Calculated properties

Task: estimate the r2SCAN result for trigonal YScCu2Ga2 (space group P-3m1, #164) (under 3 GPa pressure).
Answer: ΔV/V_0 -2.956 %